Q: What does RPBE on r2SCAN geometries give for dissolved Cd in TiN (titanium nitride) (Fm-3m) (element-rich limits at μi = μi(pure element) or where a vacancy formation energy reaches zero, other compounds neglected) (remark: the same calculation in r2SCAN missed its lab check)?
A: The equilibrium Ea for Ti-vacancy-assisted diffusion from the ground-state site, Ti-rich is 4.93 eV, the equilibrium activation energy Q for diffusion via N vacancies in the Ti-rich limit, measured from its lowest-energy site is 5.28 eV, the equilibrium activation energy Q for diffusion via Ti vacancies in the N-rich limit, measured from its lowest-energy site is 3.16 eV and the equilibrium Ea for N-vacancy-assisted diffusion from the ground-state site, N-rich is 10.57 eV.

Q: What does optB86b-vdW on r2SCAN geometries give for dissolved Ca in TiC (titanium carbide) (Fm-3m) (element-rich limits at μi = μi(pure element) or where a vacancy formation energy reaches zero, other compounds neglected) (remark: the same calculation in r2SCAN missed its lab check; this route is in doubt)?
A: The equilibrium Ea for Ti-vacancy-assisted diffusion from the ground-state site, Ti-rich is 8.08 eV and the equilibrium activation energy Q for diffusion via Ti vacancies in the C-rich limit, measured from its lowest-energy site is 7.22 eV.

Q: What does PBEsol on r2SCAN geometries give for dissolved W in TiSi (titanium monosilicide) (Pnma) (element-rich limits at μi = μi(pure element) or where a vacancy formation energy reaches zero, other compounds neglected) (remark: the same calculation in r2SCAN missed its lab check)?
A: The equilibrium Ea for Ti-vacancy-assisted diffusion from the ground-state site, Ti-rich is 7.29 eV and the equilibrium activation energy Q for diffusion via Ti vacancies in the Si-rich limit, measured from its lowest-energy site is 5.58 eV.